Simulation summary

Na4 O4 Si1 [P4_2/nmc] by HSE06 → calculated lowest direct bandgap 5.15 eV
Cr1 O3 Zn1 [P-1] by r2SCAN+rVV10 → calculated lowest direct bandgap 0.28 eV
K1 Nd1 Te4 [P4/nbm] by HSE06 (remark: 4f levels left out) → calculated lowest direct bandgap 1.58 eV
K1 Nb1 Se2 [P6_3/mmc] by HSE06 → calculated lowest direct bandgap 1.43 eV